Calculated properties

B2 Ir5 Mg2 Ti1 (space group P4/mbm, tetragonal) by r2SCAN + SOC (remark: The undoped crystal's own electrons and holes change the coefficient by 10 μV/K or more up to 10²¹ per cm³ at 300 K, up to 10²¹ at 600 K and up to 10²¹ at 900 K, and the second set's often at heavier doping and lower temperature too. Those values hang on the overlap, and on giving electrons and holes the same relaxation time. r2SCAN can close a real gap) → Seebeck coefficient at zero doping and 300 K with 1/τ(E) ∝ DOS(E) -5 μV/K, Seebeck coefficient at zero doping and 600 K with 1/τ(E) ∝ DOS(E) -11 μV/K, Seebeck coefficient at zero doping and 900 K with 1/τ(E) ∝ DOS(E) -16 μV/K
N2 Sc1 Y1 (space group R-3m, rhombohedral) by r2SCAN + SOC (remark: The undoped crystal's own electrons and holes change the coefficient by 10 μV/K or more up to 10¹⁹ per cm³ at 600 K and up to 10¹⁹ at 900 K, and the second set's often at heavier doping and lower temperature too. Those values, of which some even have their sign reversed, hang on the gap, and on giving electrons and holes the same relaxation time. r2SCAN usually makes a gap too narrow. HSE06 gives these bands a gap of 0.94 eV) → Seebeck coefficient at zero doping and 300 K with 1/τ(E) ∝ DOS(E) -329 μV/K, Seebeck coefficient at zero doping and 600 K with 1/τ(E) ∝ DOS(E) -254 μV/K, Seebeck coefficient at zero doping and 900 K with 1/τ(E) ∝ DOS(E) -202 μV/K
As1 P1 Si1 Zn1 (space group Cc, monoclinic) by HSE06 + SOC → Seebeck coefficient at zero doping and 900 K with 1/τ(E) ∝ DOS(E) -184 μV/K
NbAs (niobium arsenide) (space group I4<sub>1</sub>md, tetragonal) by r2SCAN + SOC (remark: The undoped crystal's own electrons and holes change the coefficient by 10 μV/K or more up to 10²⁰ per cm³ at 300 K, up to 10²⁰ at 600 K and up to 10²¹ at 900 K, and the second set's often at heavier doping and lower temperature too. Those values, of which some even have their sign reversed, hang on the overlap, and on giving electrons and holes the same relaxation time. r2SCAN can close a real gap. HSE06 gives these bands no gap) → Seebeck coefficient at zero doping and 300 K with 1/τ(E) ∝ DOS(E) 21 μV/K, Seebeck coefficient at zero doping and 600 K with 1/τ(E) ∝ DOS(E) 20 μV/K, Seebeck coefficient at zero doping and 900 K with 1/τ(E) ∝ DOS(E) 19 μV/K